At the DFT (r2SCAN) level, Ru2RhPt (P4mm) shows an E_f of 0.00 eV/atom. At the DFT-PBEsol level, Ba3Be3AsP2H3 (No. 146) shows an E_f of -0.72 eV/atom. At the TM level, a 2D slab of Zr2TiSnTe8 (No. 10) (thickness 1 layer) (remark: doubtful: it includes the strain energy of another functional's geometry) shows an E_f of -0.60 eV/atom. According to DFT-PBEsol, magnesium zirconium trioxide (MgZrO3) (No. 62) has an E_f of -3.10 eV/atom.